Computed values

Compound, Symmetry, Method, Result
Ca2Cu2Sn3, C2/m, r2SCAN, shortest Cu–Sn distance 2.64 Å; shortest Ca–Cu distance 3.08 Å
Cu2MgSe2, Pnnm, r2SCAN, shortest Cu–Se distance 2.44 Å; shortest Cu–Mg distance 2.66 Å
U5O12Cl, Pmma, r2SCAN+U, shortest U–O distance 2.07 Å; shortest U–Cl distance 2.77 Å
Fe2RuBr8, C2/m, r2SCAN+U+rVV10, shortest Fe–Br distance 2.31 Å; shortest Ru–Br distance 2.53 Å
Li2Cu2F5, P2_1/m, r2SCAN, shortest Cu–F distance 1.81 Å; shortest Li–F distance 1.92 Å
Y2Ti4Al3C3, C2/c, r2SCAN, shortest Ti–C distance 2.11 Å; shortest Y–C distance 2.47 Å; shortest Al–Al bond length 2.77 Å
C13H17NO, P21, r2SCAN+rVV10, shortest H–N distance 1.02 Å; shortest C–H distance 1.08 Å; shortest C–O distance 1.24 Å; shortest C–C bond length 1.39 Å
Sr2IrPtAl4, Amm2, r2SCAN, shortest Ir–Al distance 2.53 Å; shortest Pt–Al distance 2.57 Å; shortest Sr–Ir distance 3.07 Å; shortest Sr–Pt distance 3.09 Å
C6H6ClNO2S, Cc, r2SCAN+rVV10, shortest H–N distance 1.02 Å; shortest C–H distance 1.08 Å; shortest C–C bond length 1.39 Å; shortest O–S distance 1.44 Å; shortest C–Cl distance 1.73 Å
Pd3Zn7, C2/m, r2SCAN, shortest Pd–Zn distance 2.60 Å
YV2Ru2, I4/mmm, r2SCAN, shortest V–Ru distance 2.43 Å; shortest Y–Ru distance 3.19 Å
Ca3GaAs3, P6_3/m, r2SCAN+rVV10, shortest Ga–As distance 2.39 Å; shortest Ca–As distance 2.89 Å
BaSrAgSb, F-43m, r2SCAN+rVV10, shortest Ba–Sb distance 3.50 Å; shortest Sr–Ag distance 3.50 Å
Ce3GaBr3, Pm-3m, r2SCAN+rVV10, shortest Ce–Br distance 3.02 Å; shortest Ce–Ga distance 3.02 Å
Ni8Sn, I4/mmm, r2SCAN, shortest Ni–Ni bond length 2.41 Å; shortest Ni–Sn distance 2.58 Å
Rb2KInCl4, P2/m, r2SCAN+rVV10, shortest K–Cl distance 3.14 Å; shortest In–Cl distance 3.18 Å; shortest Rb–Cl distance 3.23 Å
Ca2ZnSb, Amm2, r2SCAN+rVV10, shortest Zn–Sb distance 2.83 Å; shortest Ca–Zn distance 3.14 Å
Na3CeSn2Se6, C2/m, r2SCAN+rVV10, shortest Ce–Se distance 2.87 Å; shortest Sn–Se distance 2.90 Å; shortest Na–Se distance 2.99 Å
LiBaPuTe3, Cmcm, r2SCAN+rVV10, shortest Li–Te distance 2.75 Å; shortest Pu–Te distance 3.11 Å; shortest Ba–Te distance 3.47 Å
Y2PdZn, P2_1/m, r2SCAN, shortest Pd–Zn distance 2.84 Å; shortest Y–Pd distance 2.87 Å
NaTlMg2Cl8, P2/m, r2SCAN, shortest Mg–Cl distance 2.47 Å; shortest Tl–Cl distance 2.57 Å; shortest Na–Cl distance 2.67 Å
Pd7In5, C2/m, r2SCAN, shortest Pd–In distance 2.60 Å
OsCd2H6, Fm-3m, r2SCAN, shortest Os–H distance 1.69 Å; shortest Cd–H distance 2.45 Å
Cs3TlMo2O8, P-3m1, r2SCAN, shortest Mo–O distance 1.75 Å; shortest Tl–O distance 2.79 Å; shortest Cs–O distance 2.88 Å